Simulation summary

We ran HSE06 on a two-dimensional structure of Ga2In6S5Se3 (remark: doubtful: it includes the strain energy of another functional's geometry) and found that its enthalpy of mixing from the two-dimensional end members In3GaSe4 and In3GaS4 of the same structure type is -2.283 meV per atom.